{"formula": "tetragonal Pb1 Sn4 Te5", "sg": "I4/mmm, tetragonal", "case": "under biaxial strain of +3% in the (100) plane", "xc": "r²SCAN", "atomic volume [Å³/atom]": 34.3}
{"formula": "Ca2AuInO4", "sg": "P4/mmm", "xc": "MACE-MPA-0 (machine-learned potential)", "E_f [eV atom⁻¹]": -1.75}
{"formula": "tetragonal Cl1 Cs1 I1 Rb1", "sg": "P4mm, tetragonal", "case": "under biaxial strain of -2.4% in the (001) plane", "xc": "GGA-PBEsol", "lowest zone-center optical phonon frequency (negative if imaginary) [cm-1]": 23.55, "average high-frequency dielectric constant": 2.634, "n_avg (long-wavelength limit, mean over directions)": 1.623, "ne − no": -0.028}
{"formula": "hexagonal Nb1 Te4 W1", "sg": "P-6m2, hexagonal", "xc": "rev-vdW-DF2", "mean density of states in a window of roughly ±0.2 eV centred on EF [states/eV per atom]": 0.584}